{"formula": "LaPd3Al5", "sg": "Cmcm", "xc": "r²SCAN", "unscreened intraband plasma energy [eV]": 4.15, "lowest unscreened intraband plasma energy over electric-field directions [eV]": 2.74, "lowest-energy plasmon [eV]": 14.31, "quasi-static Q_LSPR (−ε1/ε2) at 633 nm": 0.54, "αs (opaque sample) [%]": 37, "visible light transmission (VLT) through a 10 nm film [%]": 38}
{"formula": "Mn2Fe", "sg": "I4/mmm", "xc": "r²SCAN", "bare plasma frequency ωpl [eV]": 3.43, "rms Fermi velocity ⟨v_F²⟩^(1/2) [×10⁵ m/s]": 2.47, "ρ0λ product [×10⁻¹⁶ Ω m²]": 11.9, "smallest principal plasma frequency [eV]": 3.32, "largest principal value of ωp [eV]": 3.65, "resistivity–mean free path product along the best axis [×10⁻¹⁶ Ω m²]": 9.69}
{"formula": "La3BN3", "sg": "P4/mmm", "xc": "r²SCAN", "ΔHf [eV/atom]": -1.33}
{"formula": "NiCu3", "sg": "Pmmn", "xc": "r²SCAN", "remark": "metallic, and in good metals electrons carry most of the heat", "bulk-to-shear modulus ratio": 2.91, "longitudinal wave velocity [km/s]": 5.30, "shear sound velocity [km/s]": 2.57, "average speed of sound [km/s]": 2.89, "Debye temperature (ΘD) [K]": 386, "minimal lattice thermal conductivity (k_min) [W/m·K]": 1.2}
{"formula": "Y3IrGe3", "sg": "C2/m", "xc": "r²SCAN", "interband contribution to ε2 at 3 eV": 14, "interband contribution to ε2 at 5 eV": 9.0}
{"formula": "Ti2TaFe3", "sg": "P4/mmm", "xc": "r²SCAN", "wavelength at the reflectance minimum [nm]": 440, "reflectance at the dip [%]": 53}
{"formula": "LaY3Ti4O12", "sg": "Pm", "xc": "HSE", "theoretical band gap Eg [eV]": 2.07}
{"formula": "C10H16BrN3", "sg": "Cc", "xc": "r2SCAN+rVV10", "ΔHf [eV/atom]": -0.18}
{"formula": "Na2LiBr3", "sg": "Immm", "xc": "r2SCAN+rVV10", "ΔHf [eV/atom]": -1.76}
{"formula": "Ba2Ag5Al3", "sg": "Ibam", "xc": "r²SCAN", "volume per atom [Å³/atom]": 23.8}
{"formula": "TiAgB", "sg": "P-3m1", "xc": "r²SCAN", "interband contribution to ε2 at 3 eV": 12, "interband contribution to ε2 at 5 eV": 8.1}
{"formula": "ordered Hf0.75Zr0.25N", "sg": "P6_3/mmc", "xc": "r²SCAN", "bare plasma frequency ωpl [eV]": 3.95, "rms Fermi velocity ⟨v_F²⟩^(1/2) [×10⁵ m/s]": 5.89, "ρ0λ product [×10⁻¹⁶ Ω m²]": 20.3, "smallest principal plasma frequency [eV]": 3.80, "largest principal value of ωp [eV]": 4.24, "resistivity–mean free path product along the best axis [×10⁻¹⁶ Ω m²]": 19.6}
{"formula": "Mg16ZnAl12", "sg": "Cm", "xc": "r²SCAN", "shortest Al–Al bond length [Å]": 2.66, "minimum Zn–Al interatomic distance [Å]": 2.68, "minimum Mg–Al interatomic distance [Å]": 2.84, "minimum Mg–Zn interatomic distance [Å]": 2.94, "shortest Mg–Mg bond length [Å]": 3.01}
{"formula": "LaPtGa6", "sg": "P4/mmm", "xc": "r²SCAN", "volume per atom [Å³/atom]": 19.0}
{"formula": "Na3YbBr6", "sg": "C2", "xc": "HSE", "theoretical minimum direct energy gap [eV]": 2.65}
{"formula": "Th5GeSb4", "sg": "I4/m", "xc": "r2SCAN+rVV10", "reflectivity at 450 nm [%]": 42, "reflectivity at 550 nm [%]": 36, "reflectivity at 633 nm [%]": 31, "reflectivity at 650 nm [%]": 31}
{"formula": "TaPt5Cu2", "sg": "I4/mmm", "xc": "r²SCAN", "interband contribution to ε2 at 3 eV": 22, "interband contribution to ε2 at 5 eV": 7.6}
{"formula": "MgAuBi", "sg": "F-43m", "xc": "r2SCAN+rVV10", "ΔHf [eV/atom]": -0.33}
{"formula": "C10H22MgN4O16P4", "sg": "P-1", "xc": "HSE", "theoretical minimum direct energy gap [eV]": 5.82, "theoretical Eg (with SOC) [eV]": 5.77}
{"formula": "K2Pa2USe6", "sg": "C2/m", "xc": "r2SCAN+rVV10", "average Bader volume of K [Å^3]": 22.1, "average Bader volume of Pa [Å^3]": 22.4, "average Bader volume of U [Å^3]": 22.6, "average Bader volume of Se [Å^3]": 39.1}
{"formula": "CrI2Cl", "sg": "C2/m", "xc": "r2SCAN+SOC", "magnetic anisotropy energy density [MJ/m³]": 0.40, "MCA energy [meV per magnetic atom]": 0.32, "μ₀H_K [T]": 3.6, "magnetic hardness parameter κ": 2.56, "upper limit of the energy product [kJ/m³]": 15, "magnetic polarization J (spin only) [T]": 0.28}
{"formula": "Ba8Ag2Sn", "sg": "P1", "xc": "r²SCAN", "ΔHf [eV/atom]": -0.24}
{"formula": "ZrCo2Cu", "sg": "P4/mmm", "xc": "r²SCAN", "net magnetization [μB/atom]": 0.20}
{"formula": "K2AuPuO6", "sg": "I4/mmm", "xc": "r2SCAN+U", "average Bader volume of K [Å^3]": 18.9, "average Bader volume of Au [Å^3]": 17.0, "average Bader volume of Pu [Å^3]": 12.9, "average Bader volume of O [Å^3]": 14.5}